DFT results

Formula & Space group & Theory & Average volume per atom [Å³/atom] \\
\hline
Sn$_{2}$TiSe$_{5}$Te & P3m1, #156 & rev-vdW-DF2 & 26 \\
NiCu & Pm-3m, #221 & revTPSS & 11 \\